Simulation summary

Crystal	Space group	Theory	Result	expt.
SiTeS	#14	DFT-HSE06	calculated least direct gap 2.75 eV; calculated band gap with spin-orbit coupling 2.64 eV	-
gypsum (CaSO4·2H2O)	-	r2SCAN+rVV10	shear modulus 19 GPa; Young's modulus 51 GPa	shear modulus = 15.7 GPa (gypsum, isotropic polycrystal average)
Na3BS3	C2/c	DFT-HSE06	calculated least direct gap 3.77 eV	-
TaVC	#156	DFT-r2SCAN	bulk modulus 250 GPa	-